gaseous Mg(NH2)(NHtBu)⁻, doublet, anion of: amido(tert-butylamido)magnesium / ωB97X-D3(BJ) / shortest distance from the central magnesium atom to a ligand nitrogen atom 1.957 Å / max. central atom-ligand distance d(Mg-N) 1.967 Å / N–Mg–N angle 127 degrees